{"compound": "HfSn4SSe9", "space_group": "Cm", "system": "sheet, 2 layers", "method": "HSE06+D3", "calculated band gap [eV]": 1.04}
{"compound": "monoclinic MgIn2Se2Te2", "space_group": "No. 5", "method": "PBE0-1/3", "calculated band gap [eV]": 3.13}
{"compound": "tetragonal RhCu4Zn5", "space_group": "No. 123", "system": "(101) surface plane, 5.8-Å-thick slab", "method": "HSEsol", "calculated band gap [eV]": 0.00}
{"compound": "rhombohedral HfSn2Se6", "space_group": "No. 148", "system": "two-dimensional crystal, layer number N = 1", "method": "HSE06+D3", "calculated band gap [eV]": 1.17}
{"compound": "Ca2AuO2Br", "space_group": "R-3m", "system": "(11-20) surface, 7.5 Å film", "method": "DFT (PBEsol)", "calculated band gap [eV]": 2.46}
{"compound": "Ti5Ir6Zn", "space_group": "Immm", "system": "(001) surface, 18.5 Å film", "method": "r2SCAN meta-GGA", "calculated band gap [eV]": 0.00}
{"compound": "SrMg2Ag2Sn2", "space_group": "R-3m", "method": "r2SCAN+D3(BJ)", "calculated band gap [eV]": 0.00}
{"compound": "tetragonal Ta5Mo4", "space_group": "No. 139", "system": "(100) surface plane, 19.3-Å-thick slab", "method": "HSE06 hybrid DFT", "calculated band gap [eV]": 0.00}
{"compound": "rhombohedral La2SeF2Cl2", "space_group": "No. 166", "system": "two-dimensional crystal, layer number N = 1", "method": "HSE06+D3", "calculated band gap [eV]": 3.78}
{"compound": "cubic Co3Si", "space_group": "No. 221", "system": "(111) surface plane, 11.9-Å-thick slab", "method": "r2SCAN meta-GGA", "calculated band gap [eV]": 0.00, "experiment": "bulk Co3Si (phase not stated): band gap 0 eV (metallic, no gap)"}
{"compound": "NbRh", "system": "(101) film, about 11 Å thick, with Ta for the outermost Nb", "method": "HSE06 hybrid DFT", "calculated band gap [eV]": 0.00}
{"compound": "Na6MgSn2", "space_group": "C2/m", "system": "(001) surface, 9.2 Å film", "method": "r2SCAN+SOC", "calculated band gap [eV]": 0.20}
{"compound": "orthorhombic Sc2S3 (scandium(III) sulfide)", "space_group": "No. 70", "method": "HSE06 hybrid DFT", "calculated band gap [eV]": 2.00, "experiment": "band gap 2.78 eV"}
{"compound": "CaZn2Al2", "space_group": "I4/mmm", "system": "(100) surface, 6.1 Å film", "method": "HSE06 hybrid DFT", "calculated band gap [eV]": 0.00}
{"compound": "Au6Ag5Sn", "system": "(010) film, about 9 Å thick ({11-20} on the underlying hexagonal axes), with Pd for the outermost Ag", "method": "r2SCAN meta-GGA", "calculated band gap [eV]": 0.00}
{"compound": "tetragonal ordered SrSe0.8Te0.2", "space_group": "No. 87", "system": "(100) surface plane, 9.9-Å-thick slab", "method": "HSE12s+SOC", "calculated band gap [eV]": 2.84}